Sc4Co3Ni (space group P4/mmm); r²SCAN; dip position in the reflection spectrum: 560 nm; minimum reflectance of the dip: 43 %
SrNiPdSi2 (space group I-4m2); r²SCAN; interband imaginary permittivity ε″ at 3 eV: 9.9; interband imaginary permittivity ε″ at 5 eV: 6.5
Mn5O9F (space group P1); r²SCAN+U+rVV10; C45: 13.0 GPa; C46: 34.1 GPa; C56: 5.9 GPa
Mg3CuAu4 (space group P4/mmm); r²SCAN; ħω_p: 7.68 eV; root-mean-square Fermi velocity: 12.0 ×10⁵ m/s; ρ0 × λ: 10.4 ×10⁻¹⁶ Ω m²; lowest free-carrier plasma energy: 7.25 eV; ωp,max: 7.88 eV; product of resistivity and electron mean free path along the most favourable axis: 9.86 ×10⁻¹⁶ Ω m²
HgAsP (space group P1); HSE06; computed direct band gap: 0.64 eV; computed E_gap with SO coupling: 0.39 eV; computed Eg^dir (with SOC): 0.53 eV
Sr2MgIr3Sb4 (space group P-4m2); r²SCAN; bare Drude plasma energy: 4.09 eV; smallest principal Drude plasma energy ħω_p: 3.15 eV; energy of the lowest plasmon mode: 15.24 eV; quasi-static Q_LSPR (−ε1/ε2) at 633 nm: 0.27; opaque-surface solar absorptance α_sol: 47 %; fraction of daylight transmitted by a 10-nm-thick film: 52 %
Ca2CrNbO6 (space group I4/m); HSE06; size of the largest magnetic moment inside any chromium atomic sphere: 2.39 μB
SrRhCuIn (space group R3m); r²SCAN; bare Drude plasma energy: 5.12 eV; smallest principal Drude plasma energy ħω_p: 2.93 eV; energy of the lowest plasmon mode: 11.07 eV; quasi-static Q_LSPR (−ε1/ε2) at 633 nm: 0.43; opaque-surface solar absorptance α_sol: 40 %; fraction of daylight transmitted by a 10-nm-thick film: 43 %